Simulation summary

non-crystalline InGaZnO₄, O atom (bonded to 2 In and 2 Ga; 2.72 Å from the defect) at an O vacancy (charge +2; the missing O was bonded to 3 In and 1 Zn; nearest metals In at 2.2 Å, In at 2.4 Å, Zn at 2.5 Å, In at 2.5 Å and Zn at 3.1 Å) / LAK on r²SCAN geometries (remark: such values missed their lab check; a learned potential made the glass) / NQCC C_Q for ¹⁷O: 2.07 MHz